DFT results

Neutral copper on the titanium site in Cu1 Mg1 Pt2 Ti2 Zn2 [#115] (periodic cell with 32 atoms) was studied in hybrid DFT (HSE06), where its N(E) within ~0.4 eV of E_F equals 0.411 states/eV per atom. Within hybrid DFT (HSE06), a neutral Sn vacancy in Pt5Sn [Cmmm] (36-atom cell) is found to have a N(E) within ~0.4 eV of E_F of 0.633 states/eV per atom. Pt substituting for Ge in Heusler FeCo2Ge [Fm-3m] (1 in 8) was studied in DFT (LDA), where its N(E) within ~0.4 eV of E_F equals 1.196 states/eV per atom, its near-E_F spin polarization equals -62.33 %, its cell spin magnetic moment equals 41.22 Bohr magnetons and its maximum site-projected spin moment equals 2.697 Bohr magnetons. Within hybrid DFT (HSE06), a neutral scandium monovacancy in Co2 Sc2 Si1 [#12] (periodic cell with 35 atoms) is found to have a N(E) within ~0.4 eV of E_F of 0.531 states/eV per atom. Pd3 Ti2 [#12] was studied in optB88-vdW, where its N(E) within ~0.4 eV of E_F equals 0.903 states/eV per atom. Tin at the sulfur position in 2H-TaS2 (doped with 25% tin) was studied in optPBE-vdW, where its N(E) within ~0.4 eV of E_F equals 0.532 states/eV per atom. W substituting for Nb in β-Nb2C [P-31m] (1 in 18) was studied in hybrid DFT (HSE06), where its N(E) within ~0.4 eV of E_F equals 0.307 states/eV per atom. Within DFT (PBEsol), nitrogen at the sulfur position (6-fold site) in Ca3 S8 Sc3 Zn1 [#166] (site fraction 1/16) is found to have a N(E) within ~0.4 eV of E_F of 0.149 states/eV per atom. Within DFT (r2SCAN), a neutral iron monovacancy in Fe4 Ni5 Rh4 [#2] (periodic cell with 26 atoms) is found to have a N(E) within ~0.4 eV of E_F of 0.753 states/eV per atom, a near-E_F spin polarization of -38.86 %, a cell spin magnetic moment of 36.4 Bohr magnetons and a maximum site-projected spin moment of 3.274 Bohr magnetons. Within hybrid DFT (HSE06), Ge1 N1 Ta3 [#63] is found to have a N(E) within ~0.4 eV of E_F of 0.326 states/eV per atom. Within DFT (LDA), ZrSeTe [Cm] is found to have a N(E) within ~0.4 eV of E_F of 0.253 states/eV per atom. Within hybrid DFT (HSE06), neutral interstitial nitrogen in Ag1 Au1 In3 Pd1 Y3 [#143] (periodic cell with 27 atoms) is found to have a N(E) within ~0.4 eV of E_F of 0.336 states/eV per atom.